Computed values

[DFT (PBEsol)] α-cristobalite SiO2(101) with a single-silanol density of 4.9 nm⁻², band of the torsion of CH3 bonded to C (mixed with the skeletal bend at N bonded to two C and Si; rock of CH3 bonded to C; one mode per cell) at the reacting site after the step O-SiMe3* + SiH2(NEt2)2 → O-SiH2(NEt2)* + SiMe3(NEt2) (earlier: SiMe3(NMe2) binds at O-H and loses NMe2 as HNMe2), slab model with a cell area of 1.6 nm² (remark: not checked against measurements; the product may have lower forms; less sure, as it couples to atoms that were held): IR band intensity per simulation cell (electric field along the surface normal) = 0.4 km/mol
[DFT (PBEsol)] β-Si3N4(0001) with surface densities of 6.0 nm⁻² for NH2 and 6.0 nm⁻² for NH, band of the antisymmetric N-H stretch of hydrogen-bonded NH2 bonded to Si (one mode per cell) at the reacting site after the step N-H* + N-Hf(NH2)3* → (N)2Hf(NH2)2* + NH3 (earlier: HfCl4 binds at N-H and loses Cl as HCl, then NH3 replaces the grafted group's Cl with NH2, releasing HCl (three times)), slab model with a cell area of 1.5 nm² (remark: not checked against measurements; the product may have lower forms): IR band intensity per simulation cell (electric field along the surface normal) = 6.0 km/mol
[rev-vdW-DF2] surface-hydroxylated α-Al2O3(0001) with bridge-bonded OH at an areal density of 15.3 nm⁻², band of the O-H stretch of weakly hydrogen-bonded OH bonded to two Al (one mode per cell) at the reacting site after the step O-H* + SiPh(OMe)3 → O-SiPh(OMe)2* + MeOH, slab model with a cell area of 1.4 nm² (remark: not checked against measurements; the product may have lower forms): IR band intensity per simulation cell (electric field along the surface normal) = 99 km/mol
[DFT (PBEsol)] ruthenium(0001) carrying a quarter monolayer of oxygen in hcp hollows, (2×2), band of the C-H stretch of CH3 bonded to C (the higher in wavenumber of 2 such; one mode per cell) at the reacting site after the step ZnEt2 → ZnEt* + Et*, slab model with a cell area of 1.0 nm² (remark: not checked against measurements; the product may have lower forms): IR band intensity per simulation cell (electric field along the surface normal) = 0.9 km/mol
[DFT (PBEsol)] otherwise H-covered Si(110), band of the Si-H stretch of SiH bonded to three Si (2 modes per cell) beside the reacting site before the step SiH3CH3(g) → SiH3* + CH3* (at two bonded surface atoms (bare Si and bare Si)), 1.3 nm² cell (remark: not checked against measurements; rough, from few k-points): IIR per cell (in-plane, x + y) = 120 km/mol
[rev-vdW-DF2] amorphous InGaZnO4 with 6.9 OH/nm², band of the rock of CH3 bonded to C (mixed with the twist of CH2 bonded to C and Zn; the lower in wavenumber of 2 such; 2 modes per cell) at the reacting site before the step O-H* + O-ZnEt* → (O)2Zn* + C2H6 (earlier: ZnEt2 binds at O-H and loses Et as C2H6), slab model with a cell area of 1.2 nm² (remark: not checked against measurements; one small patch, and a learned potential made the glass): IR band intensity per simulation cell (electric field along the surface normal) = 0.9 km/mol
[DFT (PBEsol)] bare Mo(110), band of the umbrella of CH3 bonded to Al (one mode per cell) at the reacting site after the step AlMe3 → AlMe2* + Me*, 1.1 nm² cell (remark: not checked against measurements; the product may have lower forms): IR band intensity per simulation cell (electric field along the surface normal) = 3.4 km/mol